Calculated properties

WC predicts that tetragonal BaIrRhSi2(100) surface (#119) (6.1 Å film) has a mean density of states in a window of roughly ±0.2 eV centred on E_F of 0.530 states/eV per atom.